Computed values

At the PBEsol level, Re2OsC (space group P63/mmc) shows a shear modulus of 223 GPa and a Young's modulus of 567 GPa. At the r²SCAN+U level, AlCuF$_{5}$ (space group C2/c) shows a shear modulus of 43 GPa and a Young's modulus of 105 GPa. At the r2SCAN level, AsGeTe (space group Pnna) shows a shear modulus of 9 GPa and a Young's modulus of 22 GPa. At the r2SCAN level, rock-salt InN (space group Fm$\bar{3}$m) shows a shear modulus of 110 GPa and a Young's modulus of 275 GPa.